| formula | space group | theory | density of states within about 0.2 eV of the Fermi level [states/eV per atom] | shear modulus (Hill average) [GPa] | Young's modulus (Hill average) [GPa] | Poisson's ratio (Hill average) | longitudinal speed of sound in a polycrystal [km/s] | transverse speed of sound in a polycrystal [km/s] |
|---|---|---|---|---|---|---|---|---|
| monoclinic ScAu5 | No. 12 | DFT (PBEsol) | 0.393 | 30.15 | 84.91 | 0.408 | 3.436 | 1.353 |